DFT results

Crystal  Space group  Case  Functional  Remark  Result
Ge  Fd-3m  Hf on Ge's site at the 30° Shockley partial, Burgers vector 1/6⟨112⟩, line along ⟨110⟩, glide plane (111), core structure: glide set, with its core atoms paired along the line, one defect per 16.1 Å of line  HSE06 on r2SCAN geometries  the same calculation in r2SCAN missed its lab check in Si; an electronic state is unsure  segregation energy to the dislocation for charge state 0, sign chosen so that positive means attraction 1.11 eV
SiC  P6$_3$mc  H interstitial at the Si-core 30° basal Shockley partial dislocation, 4H polytype, Burgers vector 1/3⟨1-100⟩, line along ⟨11-20⟩, glide plane (0001), core structure: glide set, with its core atoms paired along the line, one defect per 12.3 Å of line  r2SCAN  this method missed its lab check in Si  segregation energy to the dislocation for charge state +1, sign chosen so that positive means attraction 1.55 eV; segregation energy to the dislocation for charge state 0, sign chosen so that positive means attraction 1.33 eV; segregation energy to the dislocation for charge state -1, sign chosen so that positive means attraction 0.27 eV
Si  Fd$\bar{3}$m  oxygen interstitial at the extrinsic Frank partial, Burgers vector 1/3⟨111⟩, line along ⟨110⟩, fault plane (111), core structure: 5/7 ring, with every atom fourfold, one defect per 15.4 Å of line  r2SCAN  this method missed its lab check  segregation energy to the dislocation for charge state 0, sign chosen so that positive means attraction 1.39 eV
gallium arsenide (GaAs)  F$\bar{4}$3m  O_As substitutional defect at a 30° Shockley partial with Ga core, Burgers vector 1/6⟨112⟩, line along ⟨110⟩, glide plane (111), core structure: glide set, with its core atoms paired along the line, one defect per 16.0 Å of line  HSE06 on r2SCAN geometries  the same calculation in r2SCAN missed its lab check in Si; includes the potential of a charged line, which depends on the cell  segregation energy to the dislocation for charge state +1, sign chosen so that positive means attraction 0.98 eV; segregation energy to the dislocation for charge state -1, sign chosen so that positive means attraction 0.80 eV
Mo  Im$\bar{3}$m  single Mo vacancy at the (1/2)a⟨111⟩ screw dislocation, dislocation with b = 1/2⟨111⟩ lying along ⟨111⟩, defect–image distance 8.1 Å along the line  r2SCAN on PBEsol geometries  this method missed its lab check in other metals  binding energy to the dislocation (positive = attractive) 1.01 eV
GaN  P63mc  In on Ga's site at the threading edge (a-type) dislocation, Burgers vector 1/3⟨11-20⟩, line along [0001], glide plane (1-100), core structure: 5/7 ring, one defect per 10.4 Å of line  HSE06 on r2SCAN geometries  the same calculation in r2SCAN missed its lab check in Si; the core itself may hold these carriers  binding energy to the dislocation (positive = attractive) at a Fermi level 1.6 eV above the VBM 0.95 eV; binding energy to the dislocation (positive = attractive) at a Fermi level 2.8 eV above the VBM 1.16 eV
Rh  Fm$\bar{3}$m  substitutional Sc (Rh site) at the 1/2⟨110⟩ dislocation of 60° character, b = 1/2⟨110⟩, line direction ⟨110⟩, slip plane (111), defect spacing of 8.0 Å along the line  PBEsol  the same calculation in r2SCAN missed its lab check in other metals  binding energy to the dislocation (positive = attractive) 0.67 eV
Cu  Fm$\bar{3}$m  B_i at the 1/2⟨110⟩ 60° dislocation, b = 1/2⟨110⟩, line direction ⟨110⟩, slip plane (111), defect spacing of 7.6 Å along the line  r2SCAN on PBEsol geometries  this method missed its lab check  binding energy to the dislocation (positive = attractive) 0.78 eV